| Crystal | Symmetry | Method | Remark | Energy of mixing from Au3Sn2Sb2 and Ag3Sn2Sb2 in the C2/m structure [meV/atom] |
|---|---|---|---|---|
| triclinic Sn4AuAg5Sb4 | #2 | PET-MAD-S 1.6 (machine-learned potential) | doubtful: a label or description may not fit the structure that was computed | -0.424 |